DFT results

We ran rev-vdW-DF2 on adsorbed Pt(CH3)(CO) on Pt(111) and found that its minimum Pt-Pt bond length between adsorbate and surface is 2.61 Å, its shortest interfacial C–Pt bond, adsorbate C to surface Pt is 1.97 Å, its longest Pt-C bond length in the adsorbate is 2.03 Å, its intramolecular C–H bond length of the adsorbed species is 1.10 Å and its intramolecular C–O bond length of the adsorbed species is 1.18 Å.